| Crystal | Space group | Case | Functional | Remark | Surface energy [J/m²] |
|---|---|---|---|---|---|
| Ti2GeO6 | P4_2/mnm, No. 136 | (0 0 1) surface plane, 17.6 Å slab | rigid-ion Morse (force field) | - | 2.37 |
| TiGa2 | I41/amd | (001) surface, 6.0 Å film | DFT-HSE06 | doubtful: it includes the strain energy of another functional's geometry | 1.42 |
| Mg4Pd5Au | P4/mmm, No. 123 | (1 0 1) surface plane, 12.6 Å slab | SG4 | doubtful: it includes the strain energy of another functional's geometry | 1.61 |
| Sr2HgAsSb | Cmc2_1, No. 36 | (1 0 0) surface plane, 6.9 Å slab | DFT-HSE06 | - | 0.60 |
| TaRuSi | P21/m | (010) surface, 3.7 Å film | MACE-MPA-0 (machine-learned potential) | - | 2.35 |
| MgHg2ZnTe4 | R3m, No. 160 | (11-20) surface plane, 11.3 Å slab | DFT-r2SCAN | - | 0.22 |
| Pb4SnS5 | I4/m, No. 87 | (1 0 0) surface plane, 4.6 Å slab | PET-OMat-S (machine-learned potential) | - | 0.32 |
| PtCu | I4_1/amd, No. 141 | (0 0 1) surface plane, 9.5 Å slab | DFT-HSE06 | doubtful: it includes the strain energy of another functional's geometry | 1.89 |
| AgZn2GaO4 | I-42m, No. 121 | (1 0 0) surface plane, 9.6 Å slab | DFT-PBEsol | - | 1.21 |
| K2LiGaAs2 | Cmce, No. 64 | (1 1 0) surface plane, 9.6 Å slab | MACE-MPA-0 (machine-learned potential) | - | 0.38 |
| SrSeO4 | I41/a | (001) surface, 6.1 Å film | MACE-MPA-0 (machine-learned potential) | - | 0.44 |
| Ga2SiS | I-42d | (110) surface, 9.8 Å film | DFT-r2SCAN | - | 0.77 |
| InAl3N4 | R3m | (11-20) surface, 8.0 Å film | DFT-r2SCAN | - | 1.88 |
| CeCoSb2 | P4/nmm, No. 129 | (1 0 1) surface plane, 7.8 Å slab | PET-OMat-S (machine-learned potential) | - | 0.67 |
| TiFeSi | Pnma, No. 62 | (0 1 0) surface plane, 7.7 Å slab | DFT-r2SCAN | doubtful: it includes the strain energy of another functional's geometry | 2.56 |
| Sr2N2Cl | C2/c, No. 15 | (0 1 0) surface plane, 4.1 Å slab | r2SCAN+SOC | doubtful: it includes the strain energy of another functional's geometry | 0.75 |